Calculated properties

ErCoGa5 (P4/mmm) | HSE03 | density of states within about 0.4 eV of the Fermi energy: 0.553 states/eV per atom | spin polarization near the Fermi level: -57.28 % | max. atomic spin moment m_s: 2.550 μB
Cd₃SnS₄ (P4/mmm, No. 123), neutral vacancy on the Cd sublattice (site 2 of 2), 32-atom supercell | r²SCAN | density of states within about 0.4 eV of the Fermi energy: 0.162 states/eV per atom
InGa3Se3S, sheet | HISS | theoretical maximum bandgap in the neighbourhood of the Fermi energy: 3.009 eV | theoretical occupied-unoccupied gap: 3.009 eV
GeSiC (P1, No. 1) | r²SCAN+SOC (remark: doubtful) | density of states within about 0.4 eV of the Fermi energy: 0.119 states/eV per atom
(100)-oriented PtZn₃ surface (Pmmn, No. 59), slab thickness = 8.7 Å | OFR2 | work function φ: 4.69 eV
La₂Ni₃Ga₂ (P2₁/m, No. 11), neutral vacancy on the Ni sublattice (6-fold site), 28-atom simulation cell, with respect to the elemental phases | MACE-MPA-0 (machine-learned potential) | defect formation enthalpy ΔH_f: 1.11 eV
Y₂Ir₃Ga (P6₃/mmc, No. 194), neutral antisite Y on the Ir sublattice, 36-atom supercell | GGA-PBEsol | density of states within about 0.4 eV of the Fermi energy: 0.632 states/eV per atom
Cu4In (Imma) | r²SCAN+SOC | density of states within about 0.2 eV of the Fermi energy: 0.292 states/eV per atom